First-principles data

formula, system, method, remark, result
hydroxylated α-Al2O3(0001) surface with 15.3 bridging OH groups per nm², "C atom (bonded to O and 2 C; one of 6 alike) of intact adsorbed In(acac)3, coverage 0.73 per nm²", r2SCAN ΔSCF on r2SCAN+rVV10 geometries, "not checked against measurements; less sure, as electrons probably drifted into a level that the hole pulls down", core-level C 1s binding-energy shift (relative to C bonded to O and 2 C in gaseous In(acac)3) -0.87 eV; final-state (screening) part of the C 1s shift (relative to C bonded to O and 2 C in gaseous In(acac)3) -0.82 eV
SiO2-covered 4H-SiC(1-100), C atom (bonded to 4 Si at 1.82 to 2.00 Å; 2.0 Å from the defect's centre; 0.3 Å into the 4H-SiC from the interface) at a Si dangling bond (backed by three C) (charge -1; at the interface) in a stack, HSE06 ΔSCF, atoms' shifts narrowly missed their lab check; one small model of the interface, C 1s binding energy minus its average over interior sites of the 4H-SiC without the defect -0.89 eV
bare monoclinic-phase HfO2 (-111) substrate, "C atom (in C8H24N4Ta; bonded to 3 H and N; one of 8 alike) of the adsorbed product of the step Ta(NMe2)5 → Ta(NMe2)4* + NMe2*, coverage 0.76 per nm²", r2SCAN ΔSCF on r2SCAN+rVV10 geometries, not checked against measurements; the product may have lower forms, shift of the C 1s binding energy relative to C bonded to 3 H and N in gaseous Ta(NMe2)5 0.25 eV; initial-state part of the C 1s shift (relative to C bonded to 3 H and N in gaseous Ta(NMe2)5) 1.26 eV; final-state (screening) part of the C 1s shift (relative to C bonded to 3 H and N in gaseous Ta(NMe2)5) -1.01 eV
pristine copper (111) substrate, "C atom (bonded to 3 H and C; C-C 1.52 Å; one of 2 alike) of intact adsorbed Ti(OiPr)4, coverage 0.67 per nm²", RPBE ΔSCF on r2SCAN+rVV10 geometries, "not checked against measurements; the hole is probably overscreened in this small cell; a charge-transfer final state, so the main line may lie higher", "core-level C 1s binding-energy shift (relative to C bonded to 3 H and C in gaseous Ti(OiPr)4, after adding the adsorbate-free surface's work function) 0.85 eV"